Sn<sub>3</sub>PbTe<sub>4</sub> (Pm-3m, No. 221) by r²SCAN+rVV10 (remark: doubtful: it includes the strain energy of another functional's geometry) => excess enthalpy over a mechanical mixture of Fm-3m PbTe and Fm-3m SnTe 6.057 meV per atom